[optB88-vdW//rev-vdW-DF2] the reaction CHNH* → CNH* + H* on Si-terminated C49-TiSi2(021) (axes a < c < b) (remark: not checked against measurements): reaction energy relative to isolated adsorbed species, without coadsorbate interactions = 0.29 eV
[rev-vdW-DF2] SiF3CH3(a) → SiF2CH3(a) + F(a) on the W(110) facet (remark: not checked against measurements): reaction energy relative to isolated adsorbed species, without coadsorbate interactions = -0.63 eV
[PBE0-D3(BJ) on r2SCAN+rVV10 geometries] amorphous HfAl2O5, reaction Al-O + H2O → Al-OH + H-O of one molecule with one Al-O bond, at one 1.75 Å bond picked as typical, with the attacked Al bonded to 4 O, and the leaving O to 1 Al and 2 Hf at angles of 96° and 126° to the bond (remark: the same calculation in r2SCAN+rVV10 missed its lab check on reaction energies; a learned potential made the glass; other bonds change too; the search is unsure in glasses with a metal; the attacked bond doesn't fully break; includes a lasting rearrangement of the glass): energy of the product minus that of the free molecule plus the empty glass = 0.47 eV
[r2SCAN+rVV10] otherwise clean Ge(001)-2×1 with an in-plane strain of −1.5%, reaction H* + H* → H2(g) (recombinative desorption) at the two atoms of one dimer (Ge-H and Ge-H), 2.48 nm² surface cell (remark: not checked against measurements; other bonds change too; the surface rearranged as it relaxed): net reaction energy to the desorbed, separated products = 1.22 eV, ΔE_rxn (adsorbed products, before desorption) = 1.15 eV, E_des (product) = 0.07 eV
[rev-vdW-DF2] elementary step CH2OH* + * → CH2* + OH* on tetragonal MoSi2(112) with Si termination (remark: not checked against measurements): reaction energy relative to isolated adsorbed species, without coadsorbate interactions = -1.39 eV
[r2SCAN+rVV10] Ru(0001) with 1.0×10¹⁴ cm⁻² F adsorbed on the terrace, etch step *RuF4 + *F → RuF5(g) (the Ru is an adatom, and takes F from the terrace), 1.01 nm² surface cell (remark: not checked against measurements; other bonds change too): surface reaction energy before product desorption = -0.02 eV
[ωB97M-V//r2SCAN+rVV10] amorphous SiO2 with 4.1 OH per nm², reaction [C4H7O2]* + Ru(EtCp)2 → EtCp* + [C4H7O2]Ru(EtCp) (Ru(EtCp)2 = bis(ethylcyclopentadienyl)ruthenium) at a full inhibitor layer of butanoic acid (bound by nPrCOOH + OH* → C4H7O2* + H2O; 3.4 per nm²), less one molecule per cell,, 1.45 nm² cell (remark: not checked against measurements; one patch of a glass that a learned potential made; the slab has a lower form): ΔE_rxn (separated reactants → adsorbed products) = 1.99 eV, E(separated products) − E(separated reactants) = 2.83 eV
[ωB97M-V//r2SCAN+rVV10] Si(111) with one F bonded to every outermost Si atom, etch step (*Si)2SiF2 + F2(g) → (*Si)SiF3 + *SiF (F2 breaking the Si-Si back bond; once the site has reacted with 1 F2), 1.15 nm² surface cell (remark: not checked against measurements; an adsorbed atom ends beneath the surface; an adsorbed atom starts beneath the surface): best-site reaction energy, ΔE_r, with the separated reactants as the zero of energy = -7.64 eV
[rev-vdW-DF2//r2SCAN+rVV10] a-Al2O3 with a surface OH coverage of 7.2 per nm², reaction O-H* + Mo(NtBu)2(NMe2)2 → O-Mo(NtBu)2(NMe2)* + HNMe2 (Mo(NtBu)2(NMe2)2 = bis(tert-butylimido)bis(dimethylamido)molybdenum) at a full inhibitor layer of ethanol (bound by EtOH + OH* → C2H5O* + H2O; 5.4 per nm²), less one molecule per cell,, 1.11 nm² supercell (remark: not checked against measurements; one patch of a glass that a learned potential made; the slab has a lower form): ΔE_rxn (separated reactants → adsorbed products) = 0.70 eV, E(separated products) − E(separated reactants) = 1.05 eV
[RPBE//rev-vdW-DF2] reaction AlH(N(CH3)2)2* → AlH(N(CH3)2)* + N(CH3)2* on Al/Rh-terminated RhAl(110) (remark: this method puts whole depositions too far uphill): reaction energy relative to isolated adsorbed species, without coadsorbate interactions = 0.35 eV
[r2SCAN+rVV10//rev-vdW-DF2] the reaction Ir(CH2CHCHCH2)* + O* → Ir* + CH2CHCH(CH2)O* on Ir(111) (remark: this method puts whole depositions too far uphill): reaction energy relative to isolated adsorbed species, without coadsorbate interactions = 0.89 eV
[rev-vdW-DF2] MoO(C6H6)(a) → Mo(C6H6)(a) + O(a) on the Mo(321) facet (remark: this method puts whole depositions too far uphill): reaction energy relative to isolated adsorbed species, without coadsorbate interactions = 0.24 eV
[RPBE//rev-vdW-DF2] SiI3CH2CHCH2* → SiI2CH2CHCH2* + I* on the Si-terminated CoSi2(111) surface (remark: not checked against measurements): reaction energy relative to isolated adsorbed species, without coadsorbate interactions = -0.96 eV
[optB88-vdW//rev-vdW-DF2] CH3CH(CH2)NC(CH3)NC(CH2)CH3* → CH3C(CH2)NC(CH3)N* + CH3CHCH2* on Cu(111) (remark: not checked against measurements): reaction energy relative to isolated adsorbed species, without coadsorbate interactions = 0.36 eV
[r2SCAN+rVV10] clean platinum (111) surface, reaction HfCl4 → HfCl3* + Cl* at a full inhibitor layer of ethanol (bound by EtOH → C2H5O* + ½ H2; 4.2 per nm²), less one molecule per cell,, 1.67 nm² supercell (remark: not checked against measurements; the inhibitors move aside, over an unknown barrier): ΔE_rxn (separated reactants → adsorbed products) = -1.35 eV
[r2SCAN+rVV10] amorphous Si2N2O with 1.7 NH2, 3.4 OH and 3.4 NH per nm², reaction C3H9OSi* + H* → C3H10OSi at a full inhibitor layer of (dimethylamino)trimethylsilane (bound by SiMe3(NMe2) + H* → SiC3H9* + C2H7N; 2.5 per nm²), 1.18 nm² cell (remark: this method missed its lab check on layers' densities and losses; its edge-sharing tetrahedra may be unusually reactive; one patch of a glass that a learned potential made; the slab has a lower form): ΔE_r (gaseous product desorbed) = 3.98 eV
[optB88-vdW//rev-vdW-DF2] MoOBr* dissociation to MoO* and Br* on the Mo/N termination of β-Mo2N(001) (remark: this method puts whole depositions too far uphill): reaction energy relative to isolated adsorbed species, without coadsorbate interactions = 0.68 eV
[RPBE//r2SCAN+rVV10] clean (110) surface of InP, reaction Bi (adatom) + P (top layer) → Bi (top layer) + P (adatom) (an adatom's exchange into the top layer), 1.47 nm² surface cell (remark: not checked against measurements): reaction energy (negative = exothermic) = 0.58 eV
[r2SCAN+rVV10//rev-vdW-DF2] CH2CH* → CH2* + CH* on Rh(211) (remark: not checked against measurements; the slab's lower magnetic state isn't used): reaction energy relative to isolated adsorbed species, without coadsorbate interactions = -0.36 eV
[optB88-vdW//rev-vdW-DF2] surface reaction CH3NH_ads → CH3_ads + NH_ads at the Co/Si-terminated (100) surface of CoSi (remark: not checked against measurements): reaction energy relative to isolated adsorbed species, without coadsorbate interactions = 0.15 eV
[r2SCAN+rVV10] a-Si3N4 with 4.3 NH2/nm² and 4.3 NH/nm², reaction [C8H17O3P]H* + MoCl5 → [C8H17O3P]MoCl4* + HCl at a full inhibitor layer of octylphosphonic acid (bound by OctPO3H2 + NH2* → PC8H18O3* + NH3; 4.3 per nm²), less one molecule per cell,, 1.16 nm² supercell (remark: not checked against measurements; a chelated product may be lower; its edge-sharing tetrahedra may be unusually reactive; one patch of a glass that a learned potential made; the reference layer relaxed to a lower form; the separated products may be too high; the slab has a lower form): E(separated products) − E(separated reactants) = 0.67 eV
[rev-vdW-DF2 on r2SCAN+rVV10 geometries] F-doped silicon oxide (SiOF) with 7 at.% F (amorphous Si36F8O68 model), reaction Si-F + HF → Si-F + HF of one molecule with one Si-F bond, at one 1.58 Å bond picked for a low transition state, with the attacked Si bonded to F at 1.58, O at 1.60, O at 1.61 and O at 1.61 Å, and the leaving F to Si at 1.58 Å, the 2nd of 2 such (remark: the same calculation in r2SCAN+rVV10 missed its lab check on reaction energies; the glass is a bond-switching model; an exchange, so it measures only a rearrangement of the glass): overall reaction energy from the separated molecule and glass to the reacted glass and gaseous by-product (negative if exothermic) = 0.00 eV
[r2SCAN+rVV10//rev-vdW-DF2] surface reaction CH3N(C)CHC_ads → CH3NC_ads + CHC_ads at the Al/Co-terminated (110) surface of CoAl (remark: not checked against measurements; the energy of spin polarization is rev-vdW-DF2's; the program warned about an electronic state; the slab's lower magnetic state isn't used): reaction energy relative to isolated adsorbed species, without coadsorbate interactions = 0.09 eV
[optB88-vdW//rev-vdW-DF2] reaction Pt(CH3)3(Cp)* → Pt(CH2)(CH3)2(Cp)* + H* on Si-terminated PtSi(011) (axes b < a < c) (remark: this method puts whole depositions too far uphill): reaction energy relative to isolated adsorbed species, without coadsorbate interactions = -2.21 eV
[optB88-vdW//rev-vdW-DF2] CH3NHCH2(a) → CH3NHCH(a) + H(a) on the Co(0001) facet (remark: not checked against measurements): reaction energy relative to isolated adsorbed species, without coadsorbate interactions = -0.03 eV
[rev-vdW-DF2//r2SCAN+rVV10] otherwise bare Si0.5Ge0.5(001)-2×1, reaction H* + H* → H2(g) (recombinative desorption) at neighbouring atoms of two dimers in one row (Si-H and Si-H), 2.46 nm² surface cell (remark: not checked against measurements; one random arrangement of the alloy): net reaction energy to the desorbed, separated products = 1.57 eV, ΔE_rxn (adsorbed products, before desorption) = 1.51 eV, E_des (product) = 0.06 eV
[RPBE//rev-vdW-DF2] the reaction Ni(CH2CHCH2)* + H* → Ni* + CH3CHCH2* on Ni-terminated δ-Ni2Si(100) (axes b < a < c) (remark: this method puts whole depositions too far uphill): reaction energy relative to isolated adsorbed species, without coadsorbate interactions = -0.45 eV
[r2SCAN on r2SCAN+rVV10 geometries] organosilicate glass (SiCOH) in porous form (methyl:Si = 2:3, cell formula Si27C18O45H54), reaction Si-O + HBr → Si-Br + H-O of one molecule with one Si-O bond, on average for 3 bonds taken as representative (remark: the same calculation in r2SCAN+rVV10 missed its lab check on reaction energies; the glass is a bond-switching model): energy of the product minus that of the free molecule plus the empty glass = 0.51 eV
[optB88-vdW//r2SCAN+rVV10] a-HfO2 with a surface OH coverage of 6.7 per nm², reaction OH* + Hhfac → hfac* + H2O (Hhfac = hexafluoroacetylacetone (enol)), 1.19 nm² supercell (remark: not checked against measurements; one patch of a glass that a learned potential made): reaction energy including product desorption, relative to the separated reactants, with the surface annealed = -1.05 eV
[RPBE//r2SCAN+rVV10] Y2O3(111) (bixbyite, Ia-3, clean surface), etch step Cl2(g) → Cl (on 1 O) + Cl (on 3 Y) (Cl2 breaking its Cl-Cl bond), 1.94 nm² surface cell (remark: not checked against measurements): product energy minus the sum of the isolated reactant energies = -1.45 eV
[HSE06-D3(BJ)//r2SCAN+rVV10] Cu2O(100) with 5.6 bridging OH per nm² (a model of copper's native oxide), reaction O-H* + Hf(OiPr)4 → O-Hf(OiPr)3* + iPrOH (Hf(OiPr)4 = tetraisopropoxohafnium), 1.43 nm² cell (remark: not checked against measurements): ΔE_rxn (separated reactants → adsorbed products) = -2.02 eV, E(separated products) − E(separated reactants) = -1.34 eV, byproduct desorption energy, E_des = 0.67 eV
[rev-vdW-DF2//r2SCAN+rVV10] bare TiN(100) surface, reaction [C4H12NSi]* + Hf(NMe2)4 → NMe2* + [C4H12NSi]Hf(NMe2)3* (Hf(NMe2)4 = tetrakis(dimethylamido)hafnium) at a full inhibitor layer of bis(dimethylamino)dimethylsilane (bound by SiMe2(NMe2)2 → SiC4H12N* + C2H6N*; 1.1 per nm²), 1.78 nm² supercell (remark: not checked against measurements; other bonds change too): ΔE_rxn (separated reactants → adsorbed products) = 1.09 eV